DFT results

pair of neutral Cu and Xe atoms in vacuum, lowest electronic state found, relative to the separate atoms by scalar-relativistic Hartree-Fock (remark: not checked against measurements) -> interaction energy (2.2 Å apart) 1.903 eV, interaction energy (2.4 Å apart) 1.209 eV, interaction energy (2.6 Å apart) 0.858 eV
free-standing (001) slab of monoclinic (P21/c) ZrO$_2$ with 6 cation layers, with 1 × (O replaced by NH) on each face per 27 Å² cell by r2SCAN+rVV10 (remark: not checked against measurements) -> mean bond length of NH bound to 2 cations (at the surface) 2.13 Å, mean Bader charge of NH bound to 2 cations (at the surface) -1.17 e, mean bond length of O bound to 2 cations (at the surface) 2.03 Å, mean Bader charge of O bound to 2 cations (at the surface) -1.29 e, mean bond length of O bound to 3 cations (at the surface) 2.07 Å, mean Bader charge of O bound to 3 cations (at the surface) -1.30 e